Crystal  Symmetry  Theory  Result
Ag2Ta4O11  R-3c  an optimally tuned hybrid (PBE-based, with a spin-orbit correction)  theoretical difference between the minimum direct gap and the fundamental gap with the optimally tuned hybrid functional 0.04 eV
wurtzite MgTe  P63mc  an optimally tuned hybrid (PBE-based, with a spin-orbit correction)  theoretical difference between the minimum direct gap and the fundamental gap with the optimally tuned hybrid functional 0.00 eV
Ag2SiO3  #19  an optimally tuned hybrid (PBE-based, with a spin-orbit correction)  theoretical difference between the minimum direct gap and the fundamental gap with the optimally tuned hybrid functional 0.00 eV
Li3ScO3  #148  an optimally tuned hybrid (PBE-based)  theoretical difference between the minimum direct gap and the fundamental gap with the optimally tuned hybrid functional 0.26 eV; optimally tuned short-range exact-exchange fraction 30.3 %; spread of the Wannier function used for tuning 0.99 Å²
NaLi2PS4  #121  an optimally tuned hybrid (PBE-based)  theoretical difference between the minimum direct gap and the fundamental gap with the optimally tuned hybrid functional 0.00 eV; optimally tuned short-range exact-exchange fraction 35.1 %; spread of the Wannier function used for tuning 3.27 Å²
BaS3  #113  an optimally tuned hybrid (PBE-based, with a spin-orbit correction)  theoretical difference between the minimum direct gap and the fundamental gap with the optimally tuned hybrid functional 0.00 eV
hexagonal diamond Si  P63/mmc  an optimally tuned hybrid (PBE-based)  theoretical difference between the minimum direct gap and the fundamental gap with the optimally tuned hybrid functional 0.70 eV; optimally tuned short-range exact-exchange fraction 20.8 %; spread of the Wannier function used for tuning 1.91 Å²
BaBe2(BO3)2  #70  an optimally tuned hybrid (PBE-based, with a spin-orbit correction)  theoretical difference between the minimum direct gap and the fundamental gap with the optimally tuned hybrid functional 0.15 eV
In6MoO12  #148  an optimally tuned hybrid (PBE-based, with a spin-orbit correction)  theoretical difference between the minimum direct gap and the fundamental gap with the optimally tuned hybrid functional 0.05 eV
MgZn3Te4  #121  an optimally tuned hybrid (PBE-based, with a spin-orbit correction)  theoretical difference between the minimum direct gap and the fundamental gap with the optimally tuned hybrid functional 0.00 eV
RbAlI3  #14  an optimally tuned hybrid (PBE-based, with a spin-orbit correction)  theoretical difference between the minimum direct gap and the fundamental gap with the optimally tuned hybrid functional 0.15 eV
Sr2CdP2  #36  an optimally tuned hybrid (PBE-based, with a spin-orbit correction)  theoretical difference between the minimum direct gap and the fundamental gap with the optimally tuned hybrid functional 0.00 eV
Mg2HgSe3  Cmc21  an optimally tuned hybrid (PBE-based, with a spin-orbit correction)  theoretical difference between the minimum direct gap and the fundamental gap with the optimally tuned hybrid functional 0.00 eV
Bi4Si3O12  I-43d  an optimally tuned hybrid (PBE-based, with a spin-orbit correction)  theoretical difference between the minimum direct gap and the fundamental gap with the optimally tuned hybrid functional 0.07 eV
TlTaBr3Cl3  R3m  an optimally tuned hybrid (PBE-based, with a spin-orbit correction)  theoretical difference between the minimum direct gap and the fundamental gap with the optimally tuned hybrid functional 0.00 eV
Ba2Zn(PO4)2  #12  an optimally tuned hybrid (PBE-based, with a spin-orbit correction)  theoretical difference between the minimum direct gap and the fundamental gap with the optimally tuned hybrid functional 0.28 eV
orthorhombic LaGaO3  #62  an optimally tuned hybrid (PBE-based, with a spin-orbit correction)  theoretical difference between the minimum direct gap and the fundamental gap with the optimally tuned hybrid functional 0.09 eV
AgPS  Pnma  an optimally tuned hybrid (PBE-based, with a spin-orbit correction)  theoretical difference between the minimum direct gap and the fundamental gap with the optimally tuned hybrid functional 0.16 eV
CsAgHfSe3  #11  an optimally tuned hybrid (PBE-based, with a spin-orbit correction)  theoretical difference between the minimum direct gap and the fundamental gap with the optimally tuned hybrid functional 0.07 eV
CaSiP2  #92  an optimally tuned hybrid (PBE-based)  theoretical difference between the minimum direct gap and the fundamental gap with the optimally tuned hybrid functional 0.00 eV; optimally tuned short-range exact-exchange fraction 24.5 %; spread of the Wannier function used for tuning 2.97 Å²
tetragonal Sr2MgWO6  -  an optimally tuned hybrid (PBE-based, with a spin-orbit correction)  theoretical difference between the minimum direct gap and the fundamental gap with the optimally tuned hybrid functional 0.02 eV
corundum-type Ga2O3  -  an optimally tuned hybrid (PBE-based, with a spin-orbit correction)  theoretical difference between the minimum direct gap and the fundamental gap with the optimally tuned hybrid functional 0.24 eV
Cs3AcF6  #14  an optimally tuned hybrid (PBE-based, with a spin-orbit correction)  theoretical difference between the minimum direct gap and the fundamental gap with the optimally tuned hybrid functional 0.00 eV
BaWN3  #14  an optimally tuned hybrid (PBE-based, with a spin-orbit correction)  theoretical difference between the minimum direct gap and the fundamental gap with the optimally tuned hybrid functional 0.04 eV
Cu2In2SeS3  #5  an optimally tuned hybrid (PBE-based, with a spin-orbit correction)  theoretical difference between the minimum direct gap and the fundamental gap with the optimally tuned hybrid functional 0.00 eV
Sr3Ga2N4  #52  an optimally tuned hybrid (PBE-based, with a spin-orbit correction)  theoretical difference between the minimum direct gap and the fundamental gap with the optimally tuned hybrid functional 0.00 eV
Ag2CdSnSeS3  #8  an optimally tuned hybrid (PBE-based, with a spin-orbit correction)  theoretical difference between the minimum direct gap and the fundamental gap with the optimally tuned hybrid functional 0.00 eV
Zn3MoN4  #31  an optimally tuned hybrid (PBE-based, with a spin-orbit correction)  theoretical difference between the minimum direct gap and the fundamental gap with the optimally tuned hybrid functional 0.28 eV
CsCuSe  Pmma  an optimally tuned hybrid (PBE-based, with a spin-orbit correction)  theoretical difference between the minimum direct gap and the fundamental gap with the optimally tuned hybrid functional 0.02 eV
CaAl2O4  #11  an optimally tuned hybrid (PBE-based)  theoretical difference between the minimum direct gap and the fundamental gap with the optimally tuned hybrid functional 0.00 eV; optimally tuned short-range exact-exchange fraction 33.6 %; spread of the Wannier function used for tuning 0.96 Å²
Sr3In2P4  #58  an optimally tuned hybrid (PBE-based, with a spin-orbit correction)  theoretical difference between the minimum direct gap and the fundamental gap with the optimally tuned hybrid functional 0.00 eV
LaB3O6  #15  an optimally tuned hybrid (PBE-based, with a spin-orbit correction)  theoretical difference between the minimum direct gap and the fundamental gap with the optimally tuned hybrid functional 0.00 eV